1. NbMoSe4 in P-6m2, ε_biax = -1.2% in the (0001) plane: rev-vdW-DF2 (0001) out-of-plane strain 0.444 %
2. ordered In0.5Ga0.5N in P3m1, ε_biax = -2% in the (0001) plane: PBEsol (0001) out-of-plane strain 1.185 %
3. YRu3Si2 in P6/mmm, ε_biax = -2% in the (0001) plane: PBEsol (0001) out-of-plane strain 2.331 %
4. delta-MoN in P63mc, -3% biaxial strain in the (0001) plane: PBEsol (0001) out-of-plane strain 1.793 %
5. FePdSi4 in R-3m, ε_biax = -0.75% in the (0001) plane: r2SCAN (0001) out-of-plane strain 0.546 %
6. Rh6PbGe in P-6m2, ε_biax = -1.2% in the (0001) plane: PBE (0001) out-of-plane strain 0.936 %
7. Ge5Si9 in R3m, ε_biax = -4.5% in the (0001) plane: PBEsol (0001) out-of-plane strain 2.271 %
8. Ti4ZnSnN2 in P-6m2, +1% biaxial strain in the (0001) plane: LDA (0001) out-of-plane strain -0.811 %
9. La5YO9 in R3, ε_biax = +1.2% in the (0001) plane: PBE (0001) out-of-plane strain -1.410 %
10. CaZn2 in P6/mmm, ε_biax = +1% in the (0001) plane: r2SCAN (0001) out-of-plane strain -2.330 %
11. AgCrSe2 in R3m, ε_biax = +0.5% in the (0001) plane: PBE (0001) out-of-plane strain -0.403 %
12. ordered SnS0.5Se1.5 in P3m1, ε_biax = +1% in the (0001) plane: PBE+D3(BJ) (0001) out-of-plane strain -1.127 %
13. K2PtC2 in P-3m1, ε_biax = +2% in the (0001) plane: PBE (0001) out-of-plane strain -0.113 %
14. CsTlPb2F6 in R3, ε_biax = -1% in the (0001) plane: PBE (0001) out-of-plane strain 1.517 %
15. ordered W0.5Mo0.5N in P6_3/mmc, ε_biax = -1.6% in the (0001) plane: PBEsol (0001) out-of-plane strain 0.911 %
16. ordered In0.25Ga0.75Se in P3m1, ε_biax = -1.5% in the (0001) plane: PBE+D3(BJ) (0001) out-of-plane strain 0.921 %
17. MgGeN2 in R3m, ε_biax = +1% in the (0001) plane: PBE (0001) out-of-plane strain -0.350 %
18. BiCu3S3 in R-3, ε_biax = +0.8% in the (0001) plane: PBEsol (0001) out-of-plane strain -0.696 %
19. 2H-CuAlO2, ε_biax = -1.2% in the (0001) plane: PBE (0001) out-of-plane strain 0.374 %
20. ZrSn3S8 in R-3m, ε_biax = -1.5% in the (0001) plane: PBEsol (0001) out-of-plane strain 0.707 %
21. Hf3S4Se2 in P-3m1, +1.5% biaxial strain in the (0001) plane: PBE+D3(BJ) (0001) out-of-plane strain -0.615 %
22. SnPtS3Se in P3m1, -1.6% biaxial strain in the (0001) plane: PBE+D3(BJ) (0001) out-of-plane strain 1.727 %
23. NaBiS2 in R-3m, +0.75% biaxial strain in the (0001) plane: PBEsol (0001) out-of-plane strain -0.653 %
24. HfZrS3Se in P3m1, +3.6% biaxial strain in the (0001) plane: PBE+D3(BJ) (0001) out-of-plane strain -1.622 %